Simulation summary

Na2Mg2SbAs (P4/nmm), 2 + 2 superlattice
functional: evGW0@r2SCAN
theoretical energy band gap: 2.08 eV

monoclinic Sc2O3 (C2/m, no. 12)
functional: LMBJ
theoretical energy band gap: 5.20 eV
experiment: Sc2O3 (Ia-3): band gap = 6.0 eV (approximate)

rhombohedral NiPt (R-3m, no. 166), +1% biaxial strain parallel to (11-20), zero out-of-plane strain
functional: LDA+SOC
magnetic moment: 0.45 μB/atom
experiment: unstrained NiPt (disordered, Fm-3m): saturation moment per atom = 0.25 μB (disordered, vibrating sample magnetometer)

orthorhombic WSnCu6Se4S4 (Imm2, no. 44), (010) in-plane biaxial strain of +0.8%
functional: HSE06
lowest optical phonon frequency at Γ (imaginary shown as negative): 50.16 1/cm

tetragonal ordered Rb0.5Li0.5Br (P4/nmm, no. 129)
functional: r2SCAN
average electron effective mass: 0.38 m_e

orthorhombic ordered Sc0.25Al0.5Ga0.25N (Pmm2, no. 25)
functional: PET-MAD-S 1.6 (machine-learned potential)
arithmetic mean of the Voigt and Reuss shear moduli: 92.37 GPa
isotropic Young's modulus in the Voigt–Reuss–Hill (VRH) scheme: 237.3 GPa
polycrystalline Poisson's ratio ν (Hill average): 0.284
speed of sound (longitudinal, polycrystalline): 8.735 km s⁻¹
shear sound speed (polycrystalline): 4.795 km s⁻¹
elastic Debye temperature θD: 702.9 K

tetragonal TiPbO3 (P4mm, no. 99), +0.75% uniaxial strain parallel to [110]
functional: SevenNet-l3i5+D3(BJ) (machine-learned potential)
elastic strain energy: 0.337 meV/atom
axial stress under uniaxial loading (tensile positive): 1.137 GPa

Mg3ZnY2Si4 (Fmmm)
functional: PBEsol
shear sound speed (polycrystalline): 3.458 km s⁻¹
elastic Debye temperature θD: 428.9 K

orthorhombic ordered Mo0.5W0.5Ge2 (Cmmm, no. 65)
functional: LDA
near-Fermi-level density of states (DOS, window half-width ≈ 0.2 eV): 0.275 states/eV per atom

rhombohedral Ga2B5N6P (R3m, no. 160)
functional: r2SCAN
cell parameter a: 2.848 angstrom
cell length c: 49.33 angstrom
ρ_calc: 4.434 g cm⁻³
mean NN distance: 1.633 angstrom

Ag2Hg2P2Se7S (P1)
functional: PET-OMAD-S+D3(BJ) (machine-learned potential)
arithmetic mean of the Voigt and Reuss shear moduli: 19.30 GPa
isotropic Young's modulus in the Voigt–Reuss–Hill (VRH) scheme: 50.75 GPa
highest Γ-point phonon frequency of the simulation cell: 477.4 1/cm
alloy formation enthalpy from the Pc parent compounds AgHgPS4 and AgHgPSe4: 2.659 meV/atom
polycrystalline Poisson's ratio ν (Hill average): 0.314
speed of sound (longitudinal, polycrystalline): 3.255 km s⁻¹

trigonal ordered Sn2ZnS1.5Se1.5 (P3m1, no. 156), using the Hg4Zn2S3Se3 cell parameters
functional: r2SCAN
remark: without LO-TO splitting
top zone-centre optical mode: 328 1/cm